formula & case & theory & remark & result \\
\hline
Ni/1H-WSe$_{2}$ free-standing monolayer with one Se2 double vacancy, both Se atoms of a column removed (one Ni atom) & adsorbed state, 79-atom supercell of the sheet & r2SCAN+rVV10 & - & highest occupied molecular orbital (HOMO) energy with respect to the vacuum on the atom's side of the sheet -5.26 eV; lowest unoccupied level relative to vacuum on the atom side -3.94 eV \\
SiH$_{2}$I* dissociation to SiHI* + H* on Ni-terminated δ-Ni$_{2}$Si(100) (cell axes ordered b < a < c) & - & rev-vdW-DF2 & - & transition-state Si–H bond length for the bond being broken 2.77 Å; TS imaginary mode frequency with a frozen slab (absolute value) 300 cm^-1; transition-state net Bader charge of the adsorbate 0.06 e; zero-point energy correction to the forward activation energy -0.08 eV \\
a-In$_{2}$O$_{3}$ & O atom (bonded to 3 In; 3.81 Å from the defect) at interstitial H (charge +1; as a hydroxyl; nearest metals In at 2.7 Å, In at 2.8 Å, In at 3.1 Å, In at 3.2 Å and In at 3.2 Å) & HSE06 on r2SCAN geometries & such values missed their lab check; a learned potential made the glass; includes a lasting rearrangement of the glass & electric quadrupole coupling constant C_Q of the O-17 nucleus 5.54 MHz \\
melt-quenched amorphous InGaZnO$_{4}$ (quench rate 3 K/ps) & O atom (bonded to 2 In and 1 Ga; to 2 In, 1 Ga and 1 Zn without the defect; 3.67 Å from the defect) at interstitial H (charge +1; as a hydroxyl; nearest metals Zn at 2.3 Å, Ga at 2.4 Å, In at 2.5 Å, In at 2.8 Å and Zn at 3.0 Å) & HSE06 on r2SCAN geometries & such values missed their lab check; a learned potential made the glass; includes a lasting rearrangement of the glass & electric quadrupole coupling constant C_Q of the O-17 nucleus 5.53 MHz \\